DFT results

[r2SCAN+rVV10] alpha-As2Se3, Ba_As, on the 4e site with 3 Se neighbours at a mean 2.42 Å: distance from the Ba atom to its nearest neighbour, Se (charge +1) = 3.20 Å, displacement of the Ba atom from the lattice site (charge +1) = 1.04 Å, distance from the Ba atom to its nearest neighbour, Se (charge -1) = 3.11 Å, displacement of the Ba atom from the lattice site (charge -1) = 0.89 Å